Simulation summary

1. bixbyite indium(III) oxide, complex formed by N replacing O and an In monovacancy, indium site having 6 oxygen neighbours, mean distance 2.19 Å, excess of spin-up over spin-down worth 0 μB at charge +2 and 1 μB at charge +1: HISS (remark: it has rearranged away from the named sites; one charge is never the lowest (negative U); such values missed their lab check) Franck–Condon energy E$_{FC}$ in final charge state +2, from the ground-state geometry of initial charge state +1 1.68 eV, Huang–Rhys factor S for relaxation in charge state +2 from the geometry of charge state +1 44, effective phonon energy ħΩ in charge state +2, along the +2/+1 configuration coordinate 35 meV, effective phonon energy ħΩ in charge state +1, along the +2/+1 configuration coordinate 39 meV